First-principles data

C4Te6 in P2_1/c / rVV10 / atomic volume: 27.4 Å³ per atom